| Formula | System | Theory | Remark | E_removal (neutral HfCl2 to infinite separation, unrelaxed) [eV] |
|---|---|---|---|---|
| amorphous HfO2 with 6.7 OH per nm², then modified (added HCl: 5.0 per nm²) | recoil ejection of HfCl2 from the surface, kick away from the surface along its normal, on HfCl2 as a whole, 4 Hf-O and 1 Hf-Cl anchoring bonds, Hf 1.85 Å below the topmost atom, 1.19 nm² cell, 0 K | r2SCAN+rVV10 on r2SCAN geometries | not checked against measurements; a learned potential made the glass | 16.49 |